{"compound": "wurtzite InSb", "space_group": "P63mc", "method": "PBEsol+D3(BJ)", "minimum optical phonon frequency ω_min at the Γ point (imaginary modes negative) [cm⁻¹]": 26.77}
{"compound": "alpha-Zr", "space_group": "No. 194", "system": "-3.6% biaxial strain in the (0001) plane", "method": "DFT-PBEsol", "minimum optical phonon frequency ω_min at the Γ point (imaginary modes negative) [cm⁻¹]": 50.73}
{"compound": "SrAu₂", "space_group": "No. 191", "system": "-1.5% biaxial strain in the (0001) plane, other dimensions held", "method": "DFT-r2SCAN", "minimum optical phonon frequency ω_min at the Γ point (imaginary modes negative) [cm⁻¹]": 47.02}
{"compound": "SrAlGe", "space_group": "P-6m2", "system": "on the lattice of BaAlGe", "method": "MACE-MPA-0 (machine-learned potential)", "minimum optical phonon frequency ω_min at the Γ point (imaginary modes negative) [cm⁻¹]": -73.17}
{"compound": "CoTi₂Al", "space_group": "No. 160", "method": "PET-OMat-S (machine-learned potential)", "minimum optical phonon frequency ω_min at the Γ point (imaginary modes negative) [cm⁻¹]": 85.10}
{"compound": "Cs₂AgYI₆", "space_group": "No. 123", "method": "PET-OMAD-S (machine-learned potential)", "minimum optical phonon frequency ω_min at the Γ point (imaginary modes negative) [cm⁻¹]": 13.78}
{"compound": "GaBAs₂", "space_group": "No. 160", "method": "SevenNet-0 (machine-learned potential)", "minimum optical phonon frequency ω_min at the Γ point (imaginary modes negative) [cm⁻¹]": 89.12}
{"compound": "MnFePtNi", "space_group": "Pmmm", "method": "DFT-PBE", "minimum optical phonon frequency ω_min at the Γ point (imaginary modes negative) [cm⁻¹]": 127.8}